Crystal	System	Theory	Remark	Transition level above valence band of monoclinic ZrO2 (+2/+1) [eV]
interstitial O near the interface of monoclinic ZrO2(001) on amorphous SiO2	3.6 Å into the monoclinic ZrO2 from interface 1, bonded to 1 O + 3 Zr at charge +2, bonded to 3 Zr at charge -2	TASK	one site in one model; a metastable level in HSE06; its depth differs with its charge; the same calculation in HSE06 missed its lab check	0.92